DFT results

Compound; Symmetry; System; Method; Remark; Result
Li2AuAlN2; No. 31; -; revPBE; -; E_form -0.40 eV atom⁻¹
Li2BiNbO6; R3; -; PET-OMat-S (machine-learned potential); -; "second-order elastic constant C44 68.42 GPa; νH 0.243; polycrystalline longitudinal sound velocity 5.658 km/s; vt (polycrystal) 3.297 km/s; elastic Debye temperature θD 481.4 K"
Ti4NbN5; C2/m; -; WC; -; calculated VBM–CBM gap 0.00 eV
SnTi2O6; C222; -; DFT-LDA; -; calculated smallest direct gap 3.333 eV
TiMo7; No. 12; under uniaxial strain of -2% in the [001] direction; rev-vdW-DF2; -; near-Fermi-level density of states (DOS, window half-width ≈ 0.2 eV) 0.523 states/eV per atom
BiAsTe; No. 156; at the lattice parameters of BiSbTe; vdW-DF-cx; doubtful: so small a gap may close between the k-points; calculated VBM–CBM gap 0.03 eV
niobium phosphide; No. 225; -; SCAN; -; near-Fermi-level density of states (DOS, window half-width ≈ 0.2 eV) 0.707 states/eV per atom
LuNbO4; Cmmm; -; DFT (r2SCAN); -; atomic volume 12.8 Å³ per atom
CaMgFeH6; No. 216; +1.5% (110) biaxial strain; SevenNet-0 (machine-learned potential); -; softest optical mode frequency at q = 0 (negative if unstable) -307.5 cm⁻¹
Sc2CaTiO6; No. 146; -; SevenNet-l3i5 (machine-learned potential); -; "isotropic shear modulus μ (Hill approximation) 66.89 GPa; VRH Young's modulus 175.4 GPa; second-order elastic constant C11 272.6 GPa; second-order elastic constant C12 134.3 GPa; second-order elastic constant C13 93.15 GPa; second-order elastic constant C33 224.0 GPa"
CsCuS2; No. 63; -; HSE03; -; calculated VBM–CBM gap 1.55 eV
manganese phosphorus trisulfide; -; sheet; PBE+U; not the ground state; net magnetization 1.00 Bohr magnetons per atom
RuPt; No. 123; +0.8% (001) biaxial strain; DFT (r2SCAN); -; "near-Fermi-level density of states (DOS, window half-width ≈ 0.2 eV) 1.349 states/eV per atom; mean Fermi velocity ⟨vF⟩ 4.816 10⁵ m/s; E_strain 2.552 meV per atom; direction-averaged in-plane stress σip (positive for tension) 3.409 GPa"
CrFeCo4Ge2; No. 166; -2% (0001) biaxial strain; DFT (PBEsol); -; net magnetization 1.23 Bohr magnetons per atom
TiMoVN3; No. 44; pressurized to 6 GPa; WC; -; near-Fermi-level density of states (DOS, window half-width ≈ 0.2 eV) 0.616 states/eV per atom
Cd6TeS3Se2; Cm; +0.5% biaxial strain in the (001) plane; DFT (PBE); -; "E_strain 0.274 meV per atom; direction-averaged in-plane stress σip (positive for tension) 0.304 GPa"